Simulation summary

r2SCAN-D4//ωB97X-D3(BJ) run on the gas-phase dissociative ionization e⁻ + Mo(C2Me2)(CO)5 → Mo(C2Me2)(CO)4 + CO⁺ + 2 e⁻, C2Me2: 2-butyne (remark: not checked against measurements) finished: thermochemical onset at 0 K = 14.92 eV
transition-state theory with Eckart tunneling on ωB97M-V//ωB97X-D3(BJ) run on gas-phase oxidative addition Ru(Me-amd)2(CO) + CH4 → RuH(Me-amd)2(CH3)(CO), Me-amd: N,N'-dimethylacetamidinate (remark: this method missed its lab check on rates; one step's saddle wasn't found in DFT; may be far slower at low pressure) finished: high-pressure-limit log₁₀(reaction efficiency per collision) at 100 °C = -21.9, high-pressure-limit log₁₀(reaction efficiency per collision) at 200 °C = -18.2, high-pressure-limit log₁₀(reaction efficiency per collision) at 300 °C = -15.7, high-pressure-limit log₁₀(reaction efficiency per collision) at 400 °C = -13.9
r2SCAN ΔSCF on r2SCAN+rVV10 geometries run on pristine C54 TiSi2(001), C atom (in C3CoO3; bonded to O and Co, and to Ti of the surface; one of 2 alike) of reacted Co(CO)3(NO) (split into C3CoO3 (on Si and Ti), N (on Si and Ti) and O (on Si and Ti)), adsorbed at a surface density of 0.64 × 10¹⁴ per cm² (remark: not checked against measurements; the thin slab distorts; the surface is metastable, as it has a lower form; other products may be lower) finished: C 1s BE shift (adsorbate-free surface WF added, ref. C bound to O and Co in Co(CO)3(NO) gas) = -3.89 eV, initial-state part of the C 1s shift (relative to C bonded to O and Co in gaseous Co(CO)3(NO), after adding the adsorbate-free surface's work function) = -0.93 eV, final-state (screening) part of the C 1s shift (relative to C bonded to O and Co in gaseous Co(CO)3(NO), after adding the adsorbate-free surface's work function) = -2.96 eV
optB86b-vdW run on a bilayer of GaSe-type GaInTe2 (Te-Ga-In-Te from the bottom) on GaSe-type GaInTe2 (Te-In-Ga-Te from the bottom) in AbbA BaaB stacking, sites lettered from the bottom, anions in capitals (remark: not checked against measurements) finished: valence-band maximum (VBM) vs. vacuum above the slab = -5.208 eV, conduction band edge Ec relative to the vacuum level on the upper side = -4.427 eV
rev-vdW-DF2//r2SCAN+rVV10 run on hydrogen-terminated silicon (111) with one Si-H bond per top-layer atom, etch step (*Si)3SiBr + HCl(g) → (*Si)2SiBrCl + *SiH (HCl breaking the Si-Si back bond), simulation box with 1.15 nm² in-plane area (remark: r2SCAN+rVV10 missed its lab check on barriers; a higher saddle may lie on the way; a lower path may exist; other bonds change too) finished: reaction barrier measured from the adsorbed initial state = 1.95 eV, E(TS) − E(separated reactants) = 1.76 eV, reverse barrier height (from an intermediate state) = 1.64 eV
harmonic transition-state theory on rev-vdW-DF2 run on reaction MoCp2Cl2* → MoCp2Cl* + Cl* on Mo(110) (remark: this method missed its lab check on barriers; an adsorbate's ring lies on the surface, and has nearly left its metal; it probably has a faster way to split; further bonds break past the saddle) finished: log10 of the reverse rate coefficient in s⁻¹ per surface site at 300 °C, for unit coverages of the reacting species = -18.1
HSE06 on r2SCAN geometries run on a-GaZnO (Ga:Zn = 1:2), Zn atom (bonded to 4 O; 3.53 Å from the defect) at an O vacancy (charge +2; the missing O was bonded to 1 Ga and 3 Zn; nearest metals Ga at 2.1 Å, Zn at 2.4 Å, Zn at 2.4 Å, Zn at 2.6 Å and Zn at 3.3 Å) (remark: such values missed their lab check; a learned potential made the glass; includes a lasting rearrangement of the glass) finished: C_Q (e²qQ/h) of ⁶⁷Zn = 25.3 MHz
LAK on r2SCAN geometries run on amorphous In-Ga oxide (In:Ga = 1:1), In atom (neighbours O at 2.09, 2.11, 2.11 and 2.14 Å; H at 1.99 Å; nearest metal In at 3.14 Å; 1.99 Å from the defect) at an O vacancy holding one H (charge 0; as H on metal; the missing O was bonded to 1 In and 2 Ga; nearest metals In at 2.1 Å, Ga at 2.1 Å, Ga at 2.2 Å, Ga at 3.1 Å and In at 3.4 Å) (remark: a learned potential made the glass; this form is never the stable one in HSE06) finished: Ns↑ − Ns↓ in the atom's PAW sphere = 0.002 electrons, on-site p spin magnetisation within the PAW radius = 0.002 electrons, d-orbital spin population in the atom's PAW sphere = 0.003 electrons
rev-vdW-DF2 on r2SCAN+rVV10 geometries run on amorphous SnO2 network, one H2 molecule, at one cell's bottleneck, in a ring of 4 Sn and 4 O atoms, centred 1.63 Å from the nearest atom of the undisturbed glass, closest contact H to O 1.95 Å (remark: not checked against measurements; a learned potential made the glass; for the intact gas, which may also react with the glass; a lower path may be missing) finished: overall permeation barrier along the optimal minimum-energy path (MEP) through the glass, referenced to the isolated gas species = 2.56 eV, activation energy for diffusion, from the most stable site to the top of the easiest path through the glass = 2.08 eV
r2SCAN+rVV10 run on (2×2)-O/Ir(111), 0.25 ML in fcc hollow sites, band of the skeletal bend at CH bonded to two C and Pt (mixed with the skeletal bend at C bonded to three C and Pt; one mode per cell) at the reacting site after the step Pt(MeCp)Me3 → C9H15Pt* + H* (Pt(MeCp)Me3 dissociates at a C-H bond of the ring's methyl), computational cell 1.0 nm² in area (remark: not checked against measurements; the product may have lower forms) finished: IR band intensity per simulation cell (electric field along the surface normal) = 4.8 km/mol
r2SCAN ΔSCF on r2SCAN+rVV10 geometries run on fluorinated (-111) surface of monoclinic HfO2 with 18.3 F atoms per nm², Mo atom (bonded to O and 4 Cl, and to F of the surface) of intact adsorbed MoOCl4, adsorbed at a surface density of 0.76 × 10¹⁴ per cm² (remark: its lab check passed, but had no case like this; the surface is metastable, as it has a lower form; its calibration, in a metal, may not carry over; functionals disagree widely; less sure for a transition metal in a compound) finished: BE(Mo 3d5/2) relative to E_vac of the surface prior to adsorption (single-line experimental calibration) = 239.12 eV
r2SCAN on r2SCAN+rVV10 geometries run on clean c-TaN(100) with a distorted structure, F atom (bonded to C; one of 2 alike) of intact adsorbed CHF3, adsorbed at a surface density of 0.65 × 10¹⁴ per cm² (remark: the thin slab distorts; the surface is metastable, as it has a lower form) finished: Bader charge on F in the ground state = -0.66 e
ωB97M-V/SMD//B3LYP-D4 run on HF2⁻-mediated W–O bond scission in the WO3 model cluster WO2(OH)-OWO2OH in water, microsolvated by 3 extra waters, 1 mol/L etchant, metal binds the entering ligand first (remark: this method missed its lab check; includes the metal's uptake of water; the metal may hold too few waters; forms with a further bridge, which can be much lower, were left out) finished: electronic energy of the post-reactive complex measured from the reactants at infinite separation = -171.8 kJ mol⁻¹
PBEsol on rescaled r2SCAN geometries run on copper (Cu) in No. 225, (111) cleavage through a layer of substitutional Mn on Cu sites, Mn areal density 6.03 nm⁻², i.e. 1 per 3 in-plane primitive cells, uncharged cell, interlayer spacing 2.06 Å at the cut (remark: not checked against measurements) finished: relaxed cleavage energy (sum over both faces) = 3.40 J/m^2
ωB97X-D3(BJ) run on gaseous IrH(acac)(PH2)(CO)2, acac: acetylacetonate finished: total dipole moment = 2.88 D
harmonic transition-state theory on r2SCAN+rVV10//rev-vdW-DF2 run on the reaction H2O* → OH* + H* on Ru(0001) precovered with 2.9 PF3 per nm², 1.02 nm² cell (remark: the same calculation in rev-vdW-DF2 missed its lab check on clean surfaces' barriers) finished: log10(kf/s⁻¹) at 200 °C = 4.3, log10(kf/s⁻¹) at 300 °C = 5.7, log10(kf/s⁻¹) at 400 °C = 6.7, log10 of the reverse rate coefficient in s⁻¹ per surface site at 300 °C, for unit coverages of the reacting species = 1.5
PBEsol ΔSCF on r2SCAN geometries run on baddeleyite (zirconium dioxide), Rh_Zr, charge -3, atom: Zr with 7 O at 2.07 to 2.32 Å and 1 Rh at 2.72 Å, 2.7 Å from the defect (remark: such values missed their lab check, which had only other elements) finished: Zr 3d XPS chemical shift relative to the defect-free host = -0.99 eV
ωB97M-V/SMD//B3LYP-D4 with no outer waters run on [Sn(H2PO4)2(H2O)] in aqueous solution, distorted trigonal pyramidal, singlet, ligand bound by 2 phosphoryl O, protonated at phosphoryl O ×4; ligand, in any protonation state: phosphate finished: Sn charge in Knizia's intrinsic atomic orbital scheme = 1.24 e, mean q_IAO per H2PO4 ligand = -0.68 e, OH2 ligand group charge from intrinsic atomic orbital analysis = 0.11 e, IAO charge on the most positive H = 0.444 e
HSE06 on r2SCAN geometries run on a-GaZnO (Ga:Zn = 1:1), O atom (bonded to 2 Ga and 1 Zn; 2.84 Å from the defect) at an O vacancy with one H 2.2 Å away (charge -1; as H on metal; the missing O was bonded to 2 Ga and 2 Zn; the metals nearest to the vacant site are Ga at 1.4 Å, Ga at 1.6 Å, Zn at 2.1 Å, Zn at 2.6 Å and Zn at 2.7 Å) (remark: such values missed their lab check; a learned potential made the glass; metals trap two of the electrons) finished: ¹⁷O QCC (C_Q) = 5.41 MHz
DFT (r2SCAN) run on zinc(II) selenide (ZnSe), In_Zn–V_Se center, charge state -1 finished: atoms-in-molecules (AIM) charge of one selenium atom 4.2 Å from the defect's center = -0.80 e, average net Bader charge of 2 zinc atoms at a distance of 4.2 Å from the defect centre = 0.79 e, average net Bader charge of 2 selenium atoms at a distance of 4.4 Å from the defect centre = -0.81 e, atoms-in-molecules (AIM) charge of one selenium atom 4.8 Å from the defect's center = -0.81 e, atoms-in-molecules (AIM) charge of one zinc atom 4.9 Å from the defect's center = 0.80 e
LC-ωPBE-D3(BJ)/SMD//B3LYP-D4 run on aqueous SiH(SiH3)F-H + OH⁻ reaction (Si-H cleavage, Si cluster model), microsolvated by 3 extra waters, 1 mol/L etchant, associative route (remark: this method missed its lab check; in ωB97M-V/SMD it lies below a neighboring minimum, so is no barrier from that side) finished: free energy of the third activated complex (H transfer) relative to the sum of the individual reactant free energies at 25 °C = 21.8 kJ mol⁻¹
hybrid DFT (HSE06) run on missing O atom near the interface of amorphous La2O3 with amorphous HfO2, interface 2, depth 5.8 Å into a-La2O3, 4 lanthanum neighbors (remark: one site in one model; the glass itself may hold the carrier; a lower electronic state wasn't relaxed; includes a wider rearrangement of the stack; not converged with the cell's size; this method missed its lab check; includes rebonding) finished: vertical trap level ET − EV(a-La2O3) for charge +1 → 0 = 4.80 eV, E(q = 0, geometry of q = +1) − E(q = 0, relaxed geometry) = 1.08 eV, vertical trap level ET − EV(a-La2O3) for charge 0 → +1 = 3.13 eV, E(q = +1, geometry of q = 0) − E(q = +1, relaxed geometry) = 0.59 eV, 1D configuration coordinate offset ΔQ, charge states +1/0 = 21.2 amu^½ Å
HISS run on Ga on Si's site near the interface of pseudomorphic Si0.75Ge0.25 on Si(001), site with 4 bonded Si neighbours, 2.0 Å into Si from interface 1 (remark: one site in one model; shallow levels aren't counted) finished: q (E_VBM ≤ EF ≤ E_CBM, Si0.75Ge0.25) = -1 e
HISS run on wurtzite AlN in P63mc, B on Al's site next to interstitial H, net spin 1 μB at charge 0 and 0 μB at charge -1, in a metastable form at charge 0 (remark: one charge is never the lowest (negative U); such values missed their lab check) finished: FWHM at 0 K of the luminescence from electron capture by a centre of charge 0 = 0.62 eV, PL FWHM (0 K, hole capture, initial charge -1) = 0.61 eV